DFT results

compound	symmetry	system	theory	remark	result
Mg₆AsP₂Br₃	No. 155	-	GGA-PBEsol	-	hole mass (harmonic mean over directions) 0.546 m_e; shear modulus (Hill average) 13.35 GPa; Young's modulus (Hill average) 36.45 GPa; highest zone-centre vibration of the computed cell 301.8 cm⁻¹; energy of mixing from Mg2PBr and Mg2AsBr in the P-6m2 structure -1.016 meV/atom; Poisson's ratio (Hill average) 0.366
MgCd₂Se₂S	No. 4	-	LDA	-	hole mass (harmonic mean over directions) 0.349 m_e; energy of mixing from Cd3Se2S and Mg3Se2S in the Cmc21 structure 2.966 meV/atom
6R-plumbous iodide	-	atomically thin sheet, 2 layers	revPBE+D3(BJ)	-	hole mass (harmonic mean over directions) 1.585 m_e
Sn₃MgO₄	No. 2	-	r²SCAN	-	hole mass (harmonic mean over directions) 1.046 m_e
MgCdZn₆O₈	No. 6	-	GGA-PBE	-	hole mass (harmonic mean over directions) 0.550 m_e; energy of mixing from MgZn3O4 and CdZn3O4 in the Pm structure 4.651 meV/atom
antimony orthophosphate	-	atomically thin sheet	r²SCAN	-	hole mass (harmonic mean over directions) 1.484 m_e
Zn₁₂SeSTe₁₀	No. 1	-	GGA-PBEsol	-	hole mass (harmonic mean over directions) 0.211 m_e; energy of mixing from Zn6SeTe5 and Zn6STe5 in the C2 structure 0.205 meV/atom
ZrSn₂GeSi₂N₈	No. 6	-	LDA	doubtful	hole mass (harmonic mean over directions) 1.487 m_e